optB88-vdW//rev-vdW-DF2 predicts that the elementary step CH₂CHCHCH₂* + O* → CH₂CHCCH₂* + OH* on Mo(110) (remark: the same calculation in rev-vdW-DF2 missed its lab check) has a reaction barrier referenced to the separately adsorbed reactants of 1.43 eV.

optB88-vdW//rev-vdW-DF2 predicts that the reaction CHCHCCH2O* + O* → CCHCCH2O* + OH* on Ru(10-11) (remark: the same calculation in rev-vdW-DF2 missed its lab check) has a reaction barrier referenced to the separately adsorbed reactants of 1.37 eV.